{"compound": "wurtzite GaN", "space_group": "P63mc", "system": "Ga on N's site, charge +1, spin 3/2, about C3v symmetry, nucleus: Ga with 4 N at 1.92 to 1.96 Å, 4.94 Å from the atom with the most spin, mean of 3 alike", "method": "HSE06", "remark": "the isotropic part lacks core polarization", "gallium-69 hyperfine parameter along the principal axis of weakest coupling [MHz]": 5.85, "⁶⁹Ga principal hyperfine coupling constant (second largest in magnitude) [MHz]": 5.98, "largest-magnitude principal value of the ⁶⁹Ga hyperfine tensor [MHz]": 10.0}
{"compound": "InGaZnO4", "space_group": "P2/m", "system": "Cr on Ga's site, Ga and Zn ordered in rows, charge +1, spin 1, about Cs symmetry, nucleus: Ga with 4 O at 1.87 to 1.88 Å, 3.18 Å from the atom with the most spin", "method": "HSE06", "remark": "the isotropic part lacks core polarization", "gallium-69 hyperfine parameter along the principal axis of weakest coupling [MHz]": 17.1, "⁶⁹Ga principal hyperfine coupling constant (second largest in magnitude) [MHz]": 17.4, "largest-magnitude principal value of the ⁶⁹Ga hyperfine tensor [MHz]": 21.0}